Calculations on Ca6SiGeO2 (space group Imm2) with PBE+D3(BJ) (remark: doubtful: it includes the strain energy of another functional's geometry) yield a ΔE_mix vs. Imma Ca3GeO and Imma Ca3SiO of 0.361 meV per atom.